Simulation summary

| Crystal | Space group | System | Functional | Remark | Result | expt. |
|---|---|---|---|---|---|---|
| SrZn3Ag2 | P6/mmm | - | OFR2 | - | mean atomic volume 19.2 Å^3/atom | - |
| GeSnS3Te | P3m1 | under biaxial strain of -0.5% in the (0001) plane | r2SCAN+D3(BJ) | - | cell length a 3.600 Å; density 5.015 g/cm^3; average nearest-neighbor distance 2.569 Å; d_min(Sn–first shell) 2.550 Å; longest Sn–X distance (X = first-shell neighbor) 2.550 Å | - |
| ZnSc4P4S | R3m | - | r²SCAN | - | formation energy from the elements -1.12 eV/atom | - |
| Ti3In | P4/mmm | - | r²SCAN | - | electronic DOS in a window of about ±0.2 eV centered on the Fermi energy 1.282 states/eV per atom; average Fermi velocity 2.471 10⁵ m/s; direction-averaged Drude plasma frequency 3.702 eV; intraband plasma frequency ω_p (E ∥ ab) 4.262 eV; ω_p ∥ c 2.187 eV; direction-averaged ρλ 10.57 10⁻¹⁶ Ω m² | - |
| Y4Ir2AgAuC2 | I4/mmm | - | MACE-MPA-0 (machine-learned potential) | - | mean atomic volume 19.8 Å^3/atom | - |
| LaIn2BiTeS3 | Pm | - | PET-OMat-S (machine-learned potential) | - | formation energy from the elements -0.84 eV/atom | - |
| cubic aluminum nitride | F-43m | under uniaxial strain of +4.5% in the [001] direction | PBEsol+D3(BJ) | - | calculated bandgap 2.98 eV | unstrained AlN (zincblende, F-43m): band gap = 5.34 eV |
| Sc6InYN8 | R3m | - | PET-OMat-S+D3(BJ) (machine-learned potential) | - | Hill-averaged shear modulus G_H 136.5 GPa; Young's modulus (Voigt–Reuss–Hill average) 331.7 GPa; single-crystal elastic constant C11 388.3 GPa; single-crystal elastic constant C12 102.5 GPa; single-crystal elastic constant C13 95.64 GPa; single-crystal elastic constant C33 382.0 GPa | - |
| VPb2Br6 | C2/m | at the lattice parameters of VPb2I6 | PBEsol+SOC | - | largest local magnetic moment (spin contribution) 2.629 μB; largest single-atom μ_orb (magnitude) 0.042 μB | - |
| VMo | Pm-3m | 1/1 superlattice | PET-OMAD-S (machine-learned potential) | - | mean atomic volume 14.0 Å^3/atom | - |
| AuBi | Cmcm | - | BEEF-vdW | - | electronic DOS in a window of about ±0.2 eV centered on the Fermi energy 0.516 states/eV per atom; average Fermi velocity 6.974 10⁵ m/s | - |
| ZnCdHg2S4 | I-4 | - | HSE | - | density 6.072 g/cm^3; average nearest-neighbor distance 2.434 Å; cell length a 5.785 Å; unit-cell edge length c 11.56 Å; mean interatomic distance between cadmium and its 4 nearest neighbouring atoms 2.541 Å; mean interatomic distance between zinc and its 4 nearest neighbouring atoms 2.361 Å | - |
| YNbGa | P4/nmm | - | PET-MAD-S 1.6 (machine-learned potential) | - | single-crystal elastic constant C11 90.84 GPa; single-crystal elastic constant C12 90.82 GPa; single-crystal elastic constant C13 41.37 GPa; single-crystal elastic constant C33 89.24 GPa; single-crystal elastic constant C44 40.30 GPa | - |
| Ga7PBi6 | I-4m2 | - | HSE | - | formation energy from the elements -0.06 eV/atom | - |
| Hg6S3SeTe2 | C2/m | - | GGA-PBEsol | - | calculated bandgap 0.00 eV | - |
| Na2BeGeSe3S | P1 | under biaxial strain of +0.75% in the (001) plane | GGA-PBEsol | without LO-TO splitting | highest optical phonon frequency at Γ 543 cm^-1 | - |